DFT results

With r²SCAN+SOC, we obtain for Ag4Au5Zn (P2/m) (-0.5% uniaxial strain along [100]) a density of states within about 0.2 eV of the Fermi level of 0.269 states/eV per atom.

With PBEsol+D3, we obtain for Bi (Pnma) (started as Pnma) (remark: doubtful: the k-mesh, or the interpolation on it, may be too coarse) a density of states within about 0.2 eV of the Fermi level of 0.449 states/eV per atom and a mean Fermi velocity of 6.116 10⁵ m/s.